Simulation summary

[ωB97M-V//ωB97X-D3(BJ)] post-reaction complex for the gas-phase ligand metathesis HfI4 + Zn(C2H5)2 → Hf(C2H5)I3 + Zn(C2H5)I, calculated as a singlet (remark: not checked against measurements): enthalpy at 298 K relative to the separated reactants = -65.8 kJ/mol
[PBE0-D3(BJ)//ωB97X-D3(BJ)] reactant complex of the gas-phase abstraction Al(CH3CH(CH3)O)(CH3)2 + NH2 → Al(CH3CH(CH3)O)(CH2)(CH3) + NH3, spin multiplicity 2 (remark: not checked against measurements): enthalpy at 298 K relative to the separated reactants = -121.7 kJ/mol
[ωB97M-V//ωB97X-D3(BJ)] reactant complex of the gas-phase protolysis Ru(MeCp)2 + HCOOH → Ru(HCOO)(MeCp) + MeCpH, singlet; MeCpH: 1-methylcyclopentadiene (remark: not checked against measurements): enthalpy at 298 K relative to the separated reactants = -31.4 kJ/mol
[ωB97M-V//ωB97X-D3(BJ)] reactant complex (RC) for the ligand-exchange reaction Ti(CH3)Cl3 + AlCl3 → TiCl4 + Al(CH3)Cl2 in the gas phase, calculated as a singlet (remark: not checked against measurements): enthalpy at 298 K relative to the separated reactants = -72.0 kJ/mol
[PBE0-D3(BJ)//ωB97X-D3(BJ)] product complex of the gas-phase protolysis Sc(acac)3 + HCl → Sc(acac)2Cl + Hacac, singlet; Hacac: acetylacetone (enol), acac: acetylacetonate (remark: not checked against measurements): enthalpy at 298 K relative to the separated reactants = -39.5 kJ/mol
[r2SCAN-D4//ωB97X-D3(BJ)] intermediate of the gas-phase ligand exchange Mo(CH2CHCH2)Cp(CO)2 + Al(CH3)3 → Mo(CH3)Cp(CO)2 + Al(CH2CHCH2)(CH3)2, spin multiplicity 1, containing both the breaking and the forming bonds (remark: not checked against measurements): enthalpy at 298 K relative to the separated reactants = 68.2 kJ/mol
[ωB97M-V//ωB97X-D3(BJ)] the product complex of the gas-phase ligand exchange Rh(C2H4)2(acac) + Si2H6 → RhH(C2H4)2 + CH3C(O)CHC(CH3)OSiH2SiH3, singlet; acac: acetylacetonate (remark: not checked against measurements): enthalpy at 298 K relative to the separated reactants = -101.5 kJ/mol
[PBE0-D3(BJ)//ωB97X-D3(BJ)] post-reaction complex for the gas-phase ligand metathesis TiBr4 + In(CH3)3 → Ti(CH3)Br3 + In(CH3)2Br, calculated as a singlet (remark: not checked against measurements): enthalpy at 298 K relative to the separated reactants = -73.4 kJ/mol
[PW6B95-D3(BJ)//ωB97X-D3(BJ)] reactant complex of the gas-phase abstraction Ni(EtCp)2 + F → Ni(cyclo[C(CHCH3)CHCHCHCH])(EtCp) + HF, spin multiplicity 2 (remark: not checked against measurements): enthalpy at 298 K relative to the separated reactants = -207.4 kJ/mol
[PW6B95-D3(BJ)//ωB97X-D3(BJ)] product complex of the gas-phase ligand exchange Sc(MeCp)3 + Al(CH3)3 → Sc(MeCp)2(CH3) + Al(MeCp)(CH3)2, calculated as a singlet (remark: not checked against measurements): enthalpy at 298 K relative to the separated reactants = -64.7 kJ/mol
[PW6B95-D3(BJ)//ωB97X-D3(BJ)] post-reaction complex for the gas-phase ligand metathesis RhCl(CO)2 + BBr3 → RhBr(CO)2 + BBr2Cl, calculated as a singlet (remark: not checked against measurements): enthalpy at 298 K relative to the separated reactants = -132.0 kJ/mol
[ωB97M-V//ωB97X-D3(BJ)] reactant complex (RC) for the ligand-exchange reaction Mo(CH3)2F4 + Al(CH3)3 → Mo(CH3)3F3 + Al(CH3)2F in the gas phase, calculated as a singlet (remark: not checked against measurements): enthalpy at 298 K relative to the separated reactants = -61.1 kJ/mol
[PBE0-D3(BJ)//ωB97X-D3(BJ)] the reactant complex of the gas-phase ligand exchange MoCp2Cl2 + BH3 → MoHCp2Cl + BH2Cl, singlet (remark: not checked against measurements): enthalpy at 298 K relative to the separated reactants = -87.9 kJ/mol
[r2SCAN-D4//ωB97X-D3(BJ)] reactant complex (RC) for the ligand-exchange reaction ScHCl2 + AlH3 → ScH2Cl + AlH2Cl in the gas phase, calculated as a singlet (remark: not checked against measurements): enthalpy at 298 K relative to the separated reactants = -194.6 kJ/mol
[PBE0-D3(BJ)//ωB97X-D3(BJ)] the reactant complex of the gas-phase oxidative addition NbCp(CO)3 + CH3CH2I → Nb(C2H5)CpI(CO)3, singlet (remark: not checked against measurements): enthalpy at 298 K relative to the separated reactants = -110.5 kJ/mol
[PW6B95-D3(BJ)//ωB97X-D3(BJ)] the reactant complex of the gas-phase ligand exchange SiBr(CH3)3 + Al(CH3)3 → Si(CH3)4 + Al(CH3)2Br, singlet (remark: not checked against measurements): enthalpy at 298 K relative to the separated reactants = -37.3 kJ/mol